Computed values

DD-r2SCANH run on Li9NS3 (Pm-3m), neutral N-on-S antisite, 52-atom cell finished: calculated gap between filled and empty levels = 2.752 eV, net spin moment of the cell = 1 μB, largest spin moment on one atom = 0.547 μB
GGA-PBEsol run on Zn2GeO4 (R-3), Cu substituting for Zn (site 1 of 2), 1 in 12 finished: calculated gap between filled and empty levels = 0.224 eV
r²SCAN run on InAl5P2As4 (P3m1), V_P (q = 0) defect (site 2 of 2), 48-atom simulation cell (remark: doubtful: the moment doesn't fit the electron count, so bands are partly filled on this k-mesh) finished: calculated gap between filled and empty levels = 0.000 eV
LDA run on Zn4S3Te (R3m), Cl_Te defect (site 2 of 2), 1 in every 6 substituted finished: calculated gap between filled and empty levels = 0.000 eV
GGA-PBEsol run on RbMg4Sb3 (P4/mmm), V_Sb (q = 0) defect (4-fold site), 32-atom simulation cell finished: calculated gap between filled and empty levels = 0.000 eV
GGA-PBEsol run on Al6Ge5 (R-3c), Sb substituting for Ge (6-fold site), 1 in 30 finished: calculated gap between filled and empty levels = 0.000 eV
B3LYP run on Sr2AgAuO4 (C2/m), O_i (q = 0) defect, 24-atom simulation cell finished: calculated gap between filled and empty levels = 1.150 eV
HSE run on Ga8N3P3Sb2 (Pm) finished: calculated gap between filled and empty levels = 0.026 eV
HSE run on In5Al2As7 (P1), In_As (q = 0) defect (site 6 of 7), 28-atom simulation cell finished: calculated gap between filled and empty levels = 0.000 eV, largest spin moment on one atom = 0.000 μB
r²SCAN run on B8 BaO, Lu_Ba defect, 12.5% Lu doping finished: calculated gap between filled and empty levels = 0.000 eV
HSE run on LiAlP2S6, Te_P defect in a sheet, 1 in every 8 substituted finished: calculated gap between filled and empty levels = 1.267 eV, net spin moment of the cell = 1 μB, largest spin moment on one atom = 0.287 μB
r2SCAN+rVV10 run on Pd2Te2SeS (P21) finished: calculated gap between filled and empty levels = 0.041 eV
LDA run on CsRbHgSn (Amm2), neutral Sn vacancy (6-fold site), 32-atom cell finished: calculated gap between filled and empty levels = 0.000 eV
HSEsol run on PrC3O6H3 (R3m), P_O defect (3-fold site), 1 in every 12 substituted finished: calculated gap between filled and empty levels = 1.742 eV, net spin moment of the cell = 3 μB, largest spin moment on one atom = 1.917 μB
HSE run on In4P2AsSb (Amm2), N_As defect (site 2 of 2), 1 in every 4 substituted finished: calculated gap between filled and empty levels = 0.118 eV
B1WC run on SrPtO3 (Cmcm), V_O (q = 0) defect (4-fold site), 30-atom simulation cell finished: calculated gap between filled and empty levels = 0.000 eV
r2SCAN+D3(BJ)-ATM run on Ta3Nb5P8 (Amm2), V_P (q = 0) defect (site 3 of 6), 32-atom simulation cell finished: calculated gap between filled and empty levels = 0.000 eV
r2SCANh run on MoSTe (P-6m2), S_Te (q = 0) defect, 54-atom simulation cell finished: calculated gap between filled and empty levels = 0.104 eV
BLYP run on InGa3P2As2 (R3m), Ga_P (q = 0) defect (site 3 of 4), 48-atom simulation cell finished: calculated gap between filled and empty levels = 0.000 eV
r²SCAN run on CuInTe2 (I-42d), Zr_Cu defect, 1 in every 8 substituted (remark: doubtful: the moment doesn't fit the electron count, so bands are partly filled on this k-mesh) finished: calculated gap between filled and empty levels = 0.000 eV
GGA-PBEsol run on stannite Cu2HgSiTe4, Pd_Cu defect, 12.5% Pd doping finished: calculated gap between filled and empty levels = 0.000 eV
GGA-PBEsol run on GaAl2N3 (P4/nmm), N_i (q = 0) defect, 48-atom simulation cell finished: calculated gap between filled and empty levels = 0.000 eV
LDA run on GeS2O8 (C2/m), N_O defect (site 2 of 3), 1 in every 24 substituted finished: calculated gap between filled and empty levels = 0.343 eV
r2SCANh run on LiCaUF8 (I-4) finished: calculated gap between filled and empty levels = 2.498 eV, largest spin moment on one atom = 0.864 μB